DFT results

- SrBeAsH [P3m1], (11-20) surface, 9.9 Å film: hybrid DFT (HSE06) surface energy γ 0.79 J/m²
- trigonal Pt-Ag compound Pt3Ag2 [#164], (10-10)-oriented surface, 9.5 Å thick layer: hybrid DFT (HSE06) (remark: doubtful: it includes the strain energy of another functional's geometry) surface energy γ 1.56 J/m²
- zinc-blende BeO, (110)-oriented surface, 10.8 Å thick layer: Tersoff (force field) surface energy γ 0.88 J/m²
- Sb2OS2 [Cmc21], (100) surface, 3.9 Å film: rVV10 (remark: doubtful: it includes the strain energy of another functional's geometry) surface energy γ 0.32 J/m²